## aminated monoclinic HfO2(001), with 3.8 bridging NH2 and 3.8 bridging OH per nm², band of the symmetric N-H stretch of NH2 bonded to two Hf (4 modes per cell), 1.1 nm² cell
DFT (PBEsol) results
remark: such values missed their lab check in r2SCAN+rVV10
harmonic wavenumber (intensity-weighted mean): 3396 cm-1

## surface-hydroxylated α-Al₂O₃(0001) with bridge-bonded OH at an areal density of 15.3 nm⁻², band of the bend of CH bonded to two C (mixed with the C-C stretch of CH bonded to two C; bend of CH bonded to two C and Hf; the 3rd highest in wavenumber of 7 such; one mode per cell) at the reacting site after the step O-H* + Hf(MeCp)2Me(OMe) → O-Hf(MeCp)2(OMe)* + CH4, 1.4 nm² cell
r2SCAN+rVV10 results
remark: such values missed their lab check in r2SCAN+rVV10; the product may have lower forms
harmonic wavenumber: 1067 cm-1